Calculated properties

formula; theory; Si-O distance in the transition state (breaking bond) [Å]; magnitude of the transition state's imaginary frequency (rigid slab) [cm-1]; net Bader charge on the adsorbate in the transition state [e]; zero-point correction to the forward barrier [eV]
isomerization of adsorbed cyclo[CH(CH₃)CH₂N(CH₃)₂SiHO] to adsorbed SiHN(CH₂CH(CH₃)(O))(CH₃)₂ on the (111) facet of Ni; rev-vdW-DF2; 2.46; 106; 0.26; -0.01